At the r2SCAN+rVV10 level, monoclinic calcium gallate (CaGa2O4) (P2_1) shows a ρ of 4.40 g/cm^3, a formation energy ΔEcp relative to the most competing phases of 39 meV per atom and a cohesive energy of the solid of 5.30 eV per atom.

At the DFT-r2SCAN level, tetragonal Li4Zn3Ga (P-4m2) shows a ρ of 4.30 g/cm^3, a formation energy ΔEcp relative to the most competing phases of -1 meV per atom, a cohesive energy of the solid of 1.97 eV per atom and a density of states at the Fermi level of 0.25 per eV per atom.

At the DFT-r2SCAN level, A15 Nb3Ga shows a ρ of 8.40 g/cm^3, a formation energy ΔEcp relative to the most competing phases of 45 meV per atom, a cohesive energy of the solid of 5.77 eV per atom and a density of states at the Fermi level of 1.55 per eV per atom.

According to DFT-r2SCAN, hexagonal Hf2CdN (P6_3/mmc) has a ρ of 11.97 g/cm^3, a formation energy ΔEcp relative to the most competing phases of 9 meV per atom, a cohesive energy of the solid of 5.66 eV per atom and a density of states at the Fermi level of 0.33 per eV per atom.

According to DFT-r2SCAN, orthorhombic LaIrCu (Imma) has a ρ of 11.91 g/cm^3, a formation energy ΔEcp relative to the most competing phases of 53 meV per atom, a cohesive energy of the solid of 5.48 eV per atom and a density of states at the Fermi level of 0.43 per eV per atom.

At the DFT-r2SCAN level, orthorhombic Tc2Si (Pnma) shows a ρ of 9.16 g/cm^3, a formation energy ΔEcp relative to the most competing phases of 189 meV per atom, a cohesive energy of the solid of 5.97 eV per atom and a density of states at the Fermi level of 0.89 per eV per atom.

According to DFT-r2SCAN, orthorhombic LaOsO3 (Pnma) has a ρ of 9.91 g/cm^3, a formation energy ΔEcp relative to the most competing phases of 270 meV per atom, a cohesive energy of the solid of 6.30 eV per atom and a density of states at the Fermi level of 0.33 per eV per atom.

At the DFT-r2SCAN level, KGdTe2 (R-3m) shows a ρ of 5.16 g/cm^3, a formation energy ΔEcp relative to the most competing phases of -153 meV per atom and a cohesive energy of the solid of 4.00 eV per atom.

According to DFT-r2SCAN, tetragonal AgCuZnSiTe4 (I-4) has a ρ of 5.71 g/cm^3, a formation energy ΔEcp relative to the most competing phases of 1 meV per atom and a cohesive energy of the solid of 2.98 eV per atom.

According to DFT-r2SCAN, monoclinic HfZr4N4 (C2/m) has a ρ of 8.29 g/cm^3, a formation energy ΔEcp relative to the most competing phases of 28 meV per atom, a cohesive energy of the solid of 7.11 eV per atom and a density of states at the Fermi level of 0.40 per eV per atom.

According to DFT-r2SCAN, rhombohedral Zr2Te3 (R-3) has a ρ of 6.50 g/cm^3, a formation energy ΔEcp relative to the most competing phases of 8 meV per atom, a cohesive energy of the solid of 4.71 eV per atom and a density of states at the Fermi level of 0.45 per eV per atom.

At the DFT-r2SCAN level, monoclinic BaRh2Si9 (C2/c) shows a ρ of 4.75 g/cm^3, a formation energy ΔEcp relative to the most competing phases of 11 meV per atom and a cohesive energy of the solid of 4.97 eV per atom.

According to DFT-r2SCAN, Ta2Al4C5 (R-3m) has a ρ of 7.15 g/cm^3, a formation energy ΔEcp relative to the most competing phases of 43 meV per atom, a cohesive energy of the solid of 6.55 eV per atom and a density of states at the Fermi level of 0.13 per eV per atom.

According to r2SCAN+rVV10, orthorhombic TlCu2TaS4 (Ama2) has a ρ of 5.89 g/cm^3, a formation energy ΔEcp relative to the most competing phases of 0 meV per atom and a cohesive energy of the solid of 4.65 eV per atom.

According to r2SCAN+U, monoclinic Li2Al2CrSbO8 (Cm) has a ρ of 4.57 g/cm^3 and a formation energy ΔEcp relative to the most competing phases of -2 meV per atom.

According to DFT-r2SCAN, tetragonal Nd2Cu2Tl (P4/mbm) (non-spin-polarized) has a ρ of 8.92 g/cm^3 and a density of states at the Fermi level of 0.705 per eV per atom.

At the DFT-r2SCAN level, Ti3ZnB4 (Pmmm) shows a ρ of 5.17 g/cm^3, a formation energy ΔEcp relative to the most competing phases of 14 meV per atom, a cohesive energy of the solid of 5.93 eV per atom and a density of states at the Fermi level of 0.18 per eV per atom.

At the DFT-r2SCAN level, hexagonal LuPdAl (P-62m) shows a ρ of 9.03 g/cm^3, a formation energy ΔEcp relative to the most competing phases of 16 meV per atom, a cohesive energy of the solid of 4.91 eV per atom and a density of states at the Fermi level of 0.57 per eV per atom.

At the optB88-vdW level, Nb4H3Se2S6 (P63/mmc) shows a ρ of 4.83 g/cm^3, a formation energy ΔEcp relative to the most competing phases of 5 meV per atom and a density of states at the Fermi level of 0.37 per eV per atom.

According to DFT-r2SCAN, monoclinic FeCo4Al (C2/m) has a ρ of 7.74 g/cm^3, a formation energy ΔEcp relative to the most competing phases of 57 meV per atom, a cohesive energy of the solid of 4.72 eV per atom and a density of states at the Fermi level of 0.73 per eV per atom.

According to DFT-r2SCAN, BaGa2O4 (P63) has a ρ of 5.13 g/cm^3, a formation energy ΔEcp relative to the most competing phases of 9 meV per atom and a cohesive energy of the solid of 5.17 eV per atom.

According to vdW-DF3-opt2, rhombohedral InGeTe (R-3m) has a ρ of 5.55 g/cm^3, a formation energy ΔEcp relative to the most competing phases of 41 meV per atom and a density of states at the Fermi level of 0.03 per eV per atom.

According to r2SCAN+U, orthorhombic Ti2VO4 (Fdd2) has a ρ of 4.71 g/cm^3 and a formation energy ΔEcp relative to the most competing phases of 49 meV per atom.

According to DFT-r2SCAN, cubic Zn4B6O13 (I-43m) has a ρ of 4.26 g/cm^3, a formation energy ΔEcp relative to the most competing phases of -32 meV per atom and a cohesive energy of the solid of 5.74 eV per atom.